First-principles data

r2SCAN run on trigonal Ta5HfC6 (space group P-3m1, trigonal) finished: density = 14.14 g/cm³, mean distance to the closest neighbouring atom = 2.237 Å, cell parameter a = 3.174 Å, c-axis length = 15.55 Å, average nearest-neighbor distance at the 6-coordinate Hf site = 2.290 Å
SevenNet-l3i5+D3(BJ) (machine-learned potential) run on orthorhombic HgMg4O5 (space group Immm, orthorhombic) finished: G_VRH = 67.38 GPa, polycrystalline Young's modulus (Hill) = 176.8 GPa, Poisson's ratio (Voigt–Reuss–Hill average) = 0.312, longitudinal sound velocity vl (polycrystalline) = 6.464 km/s, isotropic aggregate VS = 3.381 km/s, elastic Debye temperature θD = 511.9 K
PBE run on rhombohedral Li2GeTeO6 (space group R3, rhombohedral), -1.5% biaxial strain in the (11-20) plane, other dimensions held (remark: doubtful) finished: hole effective mass (harmonic mean over directions) = 2.001 mₑ, E_strain = 5.680 meV atom⁻¹
PBEsol run on tetragonal VCuCsN2 (space group P-4m2, tetragonal) (remark: doubtful) finished: maximum site-projected spin moment = 0.341 μ_B